DFT results

Crystal & Symmetry & Case & Method & Result \\
\hline
wurtzite AlN & P63mc & Hg on Al's site, charge +1, spin 1, about Cs symmetry, nucleus: N with 3 Al at 1.85 to 1.90 Å and 1 Hg at 2.11 Å, 3.52 Å from the atom with the most spin, mean of 2 alike & DFT-HSE06 & ¹⁴N isotropic hyperfine coupling constant 1.26 MHz; dipolar hyperfine coupling T of ¹⁴N (A∥ = A_iso + 2T) 3.94 MHz; ¹⁴N quadrupole coupling constant e²qQ/h 3.03 MHz; EFG asymmetry parameter η 0.08; integrated spin magnetization in the atom's Voronoi volume 0.175 electrons; spin-up minus spin-down s occupation in the atom's PAW sphere 0.003 electrons \\
h-boron nitride & P63/mmc & aluminum–aluminum complex (Al_B–Al_B), at the measured lattice, charge +1, spin 1/2, about C2 symmetry, nucleus: N with 3 B at 1.43 to 1.47 Å, 2.42 Å from the atom with the most spin, mean of 2 alike & DD-PBE0 on HSE06 geometries & ¹⁴N isotropic hyperfine coupling constant 4.13 MHz; dipolar hyperfine coupling T of ¹⁴N (A∥ = A_iso + 2T) 1.88 MHz; ¹⁴N quadrupole coupling constant e²qQ/h 0.58 MHz; integrated spin magnetization in the atom's Voronoi volume 0.028 electrons \\